α-cristobalite SiO2(101) with 4.9 single silanols per nm², reaction O-Hf(NEtMe)3* + AcOH → O-Hf(NEtMe)2(OAc)* + HNEtMe (co-reactant's ligand exchange; following O-H* + Hf(NEtMe)4 → O-Hf(NEtMe)3* + HNEtMe; the grafted Hf is bonded to one O and one OH of the surface), 1.63 nm² cell / rev-vdW-DF2//r²SCAN+rVV10 (remark: r2SCAN+rVV10 missed its lab check on barriers; a higher saddle may lie on the way; the saddle may be that of another motion) / energy barrier measured from the adsorbed state: 0.63 eV / ΔE$_{TS}$ with reactants at infinite separation as reference: -0.16 eV
freestanding Hf$_{0.5}$Zr$_{0.5}$O$_2$ membrane with (110) faces and 6 cation layers, derived from the tetragonal P42/nmc polymorph, indexing basis (a, b, c) = (3.6, 3.6, 5.2) Å, interleaved Hf and Zr planes, ε$_∥$ = -1.5% (biaxial), both faces bare / one-shot HSE06 on r²SCAN+rVV10 orbitals and geometries (remark: this method missed its lab check; it may have no barrier to the lower form; only metastable; the k-mesh can miss a band edge) / ionisation energy from the bulk band edge (mean of both faces): 8.95 eV
substitutional Cl at a top-layer Al site of the Al/Rh-terminated RhAl(110) surface, Cl shifts off the site during geometry optimization / rev-vdW-DF2 / vertical offset of Cl above the highest atoms of the clean substrate: 1.34 Å / off-center displacement of Cl: 1.82 Å / r(Cl–nearest Al): 2.31 Å / r(Cl–nearest Rh): 2.66 Å / QTAIM charge of Cl: -0.65 e / maximum displacement of the host atoms: 0.12 Å
S-substituted Σ5 (210)[001] STGB (Al site) of CsCl-type NiAl, 2.73 solute atoms/nm² / PBEsol + Landauer transport (remark: the same calculation in r2SCAN missed its lab check on pure metals' clean boundaries; may not be converged) / added area-specific resistance vs. the undoped boundary: 0.043 fΩ m² / specific resistance: 0.826 fΩ m² / 1 − T̄ (T̄ = mean electron transmission probability): 45.8 % / conductance per area from the Landauer formula: 0.5544 ×10¹⁵ S/m²